Simulation summary

Compound & Space group & Method & Result & lab value \\
\hline
cubic Na$_2$Te & Fm-3m, No. 225 & r²SCAN+rVV10 & ρ 3.04 g/cm³; energy relative to competing phases -202 meV atom⁻¹; E$_{coh}$ per atom 2.69 eV atom⁻¹ & density 2.9 g/cm³, cohesive energy 2.52 eV per atom (heats of formation) \\
rhombohedral ZrSnF$_6$ & R-3, No. 148 & r²SCAN+U & ρ 3.25 g/cm³; energy relative to competing phases 82 meV atom⁻¹ & ZrSnF6 (phase not stated): density 4.21 g/cm³ (298 K) \\